## W4Cu [I4/mmm, tetragonal]
BEEF-vdW results
cell volume per atom: 15.5 Å³/atom